Compound & Symmetry & Functional & Density of states within about 0.2 eV of the Fermi level [states/eV per atom] \\
\hline
IrNiGeSi & No. 6 & GGA-PBEsol & 0.179 \\